Simulation summary

La2SSe2 (P-6m2), +2.4% biaxial strain in the (10-10) plane by PET-MAD-S 1.6+D3(BJ) (machine-learned potential) -> volume 34.9 A^3/atom
Ge₂NbO₆Zr (P4/mmm) by PBEsol -> volume 13.1 A^3/atom